DFT results

In₃GaN₃As (P3m1)
functional: r²SCAN
formation energy: 0.0 eV/atom

Zn2Cd2Se3Te (Pm)
functional: PET-OMat-S (machine-learned potential)
formation energy: -0.6 eV/atom